{"formula": "amorphous SiO2 with 4.1 OH per nm²", "case": "band of the O-H stretch of hydrogen-bonded OH bonded to Si (2 modes per cell) at the reacting site after the step O-H* + Si(nPr)(OMe)3 → O-Si(nPr)(OMe)2* + MeOH, 1.5 nm² cell", "xc": "PBEsol", "remark": "not checked against measurements; one small patch, and a learned potential made the glass; the product may have lower forms; rough, from few k-points", "infrared intensity (per cell, summed over both in-plane directions) [km/mol]": 2300}
{"formula": "a-InGaZnO4 model prepared by cooling at 3 K/ps", "case": "O atom (bonded to 1 In, 2 Ga and 1 Zn; 3.17 Å from the defect) at an O vacancy holding one H (charge -1; as H on metal; the missing O was bonded to 2 In and 1 Ga; nearest metals Ga at 1.5 Å, In at 1.8 Å, In at 2.3 Å, Zn at 3.1 Å and Zn at 3.2 Å)", "xc": "HSE06 on r²SCAN geometries", "remark": "such values missed their lab check; a learned potential made the glass; it may ionize in a larger cell; metals trap two of the electrons, and in HSE06 such forms are almost never as stable as charge +1", "quadrupole coupling C_Q of ¹⁷O [MHz]": 1.67}